First-principles data

According to HSE, V2MoAu (P4/mmm) has a lowest zone-centre optic mode frequency (negative when imaginary) of 119.2 cm^-1. At the SevenNet-0 (machine-learned potential) level, LaAgO2 (P63/mmc) shows an atomic volume of 19.8 Å^3/atom. At the EV93 level, Mn$_2$CdHgS$_3$Se (Pm, monoclinic) (in the unit cell of Zn$_2$CdHgS$_3$Se) shows a maximum spin magnetic moment on a single atom of 4.325 μB. According to r2SCAN+D3(BJ), C$_5$P$_4$ (R3c, rhombohedral) (at 1 gigapascals) (remark: without LO-TO splitting) has a highest-frequency Γ mode without LO–TO splitting of 1558 cm^-1. According to LDA, InAlTe$_2$ (Cm, monoclinic) has a ΔE$_f$ of -0.31 eV per atom. According to G0W0+BSE, wolframite-type InTaO$_4$ has a lowest direct exciton binding energy of 0.749 eV, an energy of the first bright exciton of 4.964 eV and a BSE refractive index at 589 nm of 2.158. According to HSE, rutile SnO$_2$ (P4$_2$/mnm, tetragonal) has a computed E$_{gap}$ of 2.93 eV. Experiment gives it a band gap of 3.54 eV (rutile, 298 K, direct). According to PET-OMat-S (machine-learned potential), KNaIn2Si2 (P4mm) has an atomic volume of 27.8 Å^3/atom.